Randomly distributed substitutional Ti on Zr sites in zirconium mononitride [Fm-3m, cubic] (mean over directions with stationary atoms, defect-to-lattice-site ratio 2.9:100, or 6% of the zirconium positions) was studied in r2SCAN + Kubo-Greenwood on PBEsol geometries, where its residual resistivity equals 1.3 μΩ cm and its residual resistivity per defect concentration equals 0.45 μΩ cm per % of sites. Within PBEsol + Kubo-Greenwood, randomly distributed substitutional Rh on Al sites in scandium trialuminide [Pm-3m, cubic] (mean over directions with stationary atoms, defect-to-lattice-site ratio 12.0:100, or 16% of the aluminum positions) is found to have a residual resistivity of 116 μΩ cm and a residual resistivity per defect concentration of 9.7 μΩ cm per % of sites. Within PBEsol + Kubo-Greenwood, randomly distributed substitutional F on Ir sites in iridium [Fm-3m, cubic] (5.8 defects per 100 lattice sites, static lattice, directionally averaged) (remark: many defects may have changed form on relaxing) is found to have a residual resistivity of 27.3 μΩ cm and a residual resistivity per defect concentration of 4.7 μΩ cm per % of sites. Randomly distributed substitutional Ta on Al sites in nickel monoaluminide [Pm-3m, cubic] (Mott two-current model, 11.8 in every 100 lattice sites, equivalent to 24% of Al sites, spins initialized ferromagnetically, lattice vibrations neglected, direction-averaged) was studied in r2SCAN + Kubo-Greenwood on PBEsol geometries (remark: spin mixing could raise it; this functional tends to overestimate metals' moments), where its residual resistivity equals 107 μΩ cm and its residual resistivity per defect concentration equals 9.1 μΩ cm per % of sites.